Computed values

Crystal & Space group & Case & Functional & Remark & Result \\
\hline
clean W(110) vs. methylated amorphous SiO2 as a proxy for SiOCH, with Si-CH3 and OH densities of 2.8 and 1.4 nm⁻² & - & initial uptake of bis(ethylcyclopentadienyl)ruthenium with no inhibitor, precursor pressure of 10 Pa & transition-state theory on optB88-vdW//r²SCAN+rVV10 (no better than guessing on published processes) & r2SCAN+rVV10 missed its lab check on sticking probabilities; first steps on ideal surfaces, not a film's selectivity; one patch of a glass that a learned potential made; the limits are for a further step that takes 1 s or no time; the slab may have a lower form; this approach missed its lab check on selectivity; uptake on SiOCH may be too high; uptake on W(110) may be too high & lower limit of log10 of the uptake-rate ratio W(110)/SiOCH at 150 °C 14.4; upper limit of log10 of the uptake rate on W(110) over that on SiOCH at 150 °C 18.1 \\
low-density amorphous structure of InGaZnO4 at 5.24 grams per cubic centimetre & - & Ga atom (bonded to 4 O; 3.67 Å from the defect) at an O vacancy holding one H (charge -1; as H on metal; the missing O was bonded to 1 Ga and 2 Zn; nearest metals Zn at 1.3 Å, Zn at 1.6 Å, Ga at 1.7 Å, In at 3.1 Å and Zn at 3.5 Å) & r2SCAN & not checked against measurements; a learned potential made the glass; metals trap two of the electrons, and in HSE06 such forms are almost never as stable as charge +1; without the cell's charged background, about 0.2 eV higher per unit of positive charge; with the core hole its sign may differ & Ga 1s binding energy shift in the initial-state approximation, relative to the Ga mean in the pristine film -0.16 eV; initial-state Ga 1s core-level binding energy shift relative to the same atom in the defect-free structure 0.07 eV \\
H2 adsorbed on Ru(0001) precovered with 2.9 tmm per nm² & - & 1.02 nm² cell, tmm: trimethylenemethane & rev-vdW-DF2 & an adsorbed state may be short-lived & shortest adsorbate-to-substrate H–Ru bond distance 1.72 Å; intramolecular H–H bond length of the adsorbed species 0.93 Å \\
wurtzite GaN with Sb on 33.3% of the cation sites & - & stress-free, one quasi-random Ga32Sb16N48 cell & r²SCAN+rVV10 & - & average Born effective charge of Ga perpendicular to the c axis 2.93 e; mean BEC of Ga along c 2.98 e; average Born effective charge of Sb perpendicular to the c axis 2.91 e; mean BEC of Sb along c 3.72 e; average Born effective charge of N perpendicular to the c axis -2.92 e; mean BEC of N along c -3.23 e \\
bare m-WO3(001) surface & - & ordered monolayer of the alcohol C4H10O (R-OH → RO* + H*, R = butyl, H* on a surface anion) & r²SCAN+rVV10 on rev-vdW-DF2 geometries & not checked against measurements; a small difference, which magnifies errors; at one density or more, protons moved, so the layer isn't quite the equation's product & reaction energy per additional molecule as coverage goes from 1.84 to 3.69 nm⁻² (negative if favourable) -1.6 eV \\
β-Si3N4 & - & Au_i center, total magnetization (μB): 1 for q = 0, 0 for q = -1 & HISS & such values missed their lab check & photoluminescence linewidth at 0 K for recombination of a conduction-band electron with the defect in charge state 0 0.62 eV; PL FWHM (0 K, hole capture, initial charge -1) 0.61 eV \\
antipolar orthorhombic (Pbca) HfO2 & - & clamped to the polar phase's (011) plane at -2% biaxial strain, in its own lowest orientation & PBEsol & not checked against measurements & smallest of the three pseudocubic lattice parameters 4.996 Å; pseudocubic lattice parameter b_pc, with a_pc ≤ b_pc ≤ c_pc 5.036 Å; longest pseudocubic lattice parameter 5.124 Å \\
zinc blende GaN co-doped with 16.7% Zn and 8.33% Nb on the cation sites & - & no applied stress, one SQS realization with cell contents Ga36Zn8Nb4N48 & r²SCAN+rVV10 & - & ECN(Ga) 3.9; mean bond distance of Ga to its bonded neighbours 1.944 Å; ECN(Nb) 3.9; mean bond distance of Nb to its bonded neighbours 1.947 Å; ECN(Zn) 3.8; mean bond distance of Zn to its bonded neighbours 2.013 Å \\
amorphous phase of In-Ga-Zn-O with 1:1:4 cation stoichiometry & - & In atom (bonded to 5 O; 2.91 Å from the defect) at interstitial H (charge -1; as H on metal; nearest metals Zn at 1.7 Å, In at 1.9 Å, Zn at 2.5 Å, In at 2.9 Å and Zn at 3.2 Å) & LAK on r²SCAN geometries & such values missed their lab check, which had only other elements; a learned potential made the glass; usually not the lowest form at this charge & C_Q(¹¹⁵In) 101 MHz \\
Mo(CH2CHCHCH2)3(a) → Mo(CH2CHCHCH2)2(CH2CHCHCH)(a) + H(a) on the Mo(110) facet & - & - & harmonic transition-state theory on r²SCAN+rVV10//rev-vdW-DF2 & the same calculation in rev-vdW-DF2 missed its lab check on barriers; the barrier may be far too high, as the path may not begin at the reactant's lowest pose & log10 of the forward rate constant in s⁻¹ at 200 °C -30.8; log10 of the forward rate constant in s⁻¹ at 300 °C -23.1; log10 of the forward rate constant in s⁻¹ at 400 °C -17.8; 300 °C reverse rate constant per site at unit coverages, log10(k/s⁻¹) -35.1; log₁₀ of the surface reaction probability per collision from the gas phase at 300 °C 0.0 \\
SiClF2_ads → SiClF_ads + F_ads on silicon-terminated TaSi2(10-12) & - & - & RPBE//rev-vdW-DF2 & the top lies below the separated reactants or products & E_a from the adsorbed reactant 0.25 eV \\
Al2O3 on the cation-terminated (001) face of In0.5Ga0.5As & - & O atom (bonded to 3 Al at 1.80 to 1.96 Å; 2.7 Å from the defect's centre; 2.6 Å into the amorphous Al2O3 from the interface) at an O vacancy (charge +2; 3.3 Å into the amorphous Al2O3 from the interface) in a stack & r²SCAN ΔSCF on HSE06 geometries & atoms' shifts narrowly missed their lab check; one small model of the interface; the alloy is an ordered stand-in & O 1s CLS vs. the same atom with the defect absent 1.56 eV \\
zinc-blende SiGe & F-43m & Rh_Si center, ordered compound, not a random alloy, M_tot(q = +1) = 0 μB, M_tot(q = 0) = 1 μB & HSE06 & the same atoms are lower as another defect & configuration coordinate displacement ΔQ for the +1/0 transition 2.87 amu^½ Å; ΔR_max between charge states +1 and 0 0.14 Å \\
4H-SiC & - & nearest-neighbor O_C–V_Si pair, ground-state structure at each charge state q & r2SCAN & not checked against measurements & relaxation volume in charge state +1 with the Fermi level at the valence band maximum 0.4 Å³; relaxation volume for q = +1, E_F at the CBM 0.8 Å³; change in formation energy per unit tensile biaxial strain in the (001) plane for charge state +1 with the Fermi level at the valence band maximum -70 meV/%; dE_f/dε for uniaxial stress ∥ [100] (ε > 0 in tension, q = +1, E_F = E_VBM, min. over orientations) -59 meV/%; maximum strain derivative of the defect formation energy over orientations, uniaxial tension along [100], charge state +1, Fermi level at the VBM 33 meV/% \\
the gas-phase reaction Mg(NHtBu)2 → Mg(NHtBu) + NHtBu & - & - & CCSD(T)//PBE0-D3(BJ) & not checked against measurements & BDE_298 331.5 kJ mol⁻¹ \\
amorphous MoO3 surface bearing 4.1 OH groups per square nanometer, a model of the native oxide on Mo metal & - & reaction O-H* + HfCpCl3 → O-HfCl3* + CpH (HfCpCl3 = trichloro(cyclopentadienyl)hafnium), 1.46 nm² supercell, gas pressure 10 Pa & transition-state theory on r²SCAN+rVV10 & this method missed its lab check on sticking probabilities; one patch of a glass that a learned potential made; with estimated vibrations & log₁₀ of the Arrhenius prefactor for the surface reaction starting from the adsorbed state, in s⁻¹, at 250 °C 12.4; log k (base 10, k in s⁻¹) for the surface reaction from the adsorbed state at 250 °C -1.2 \\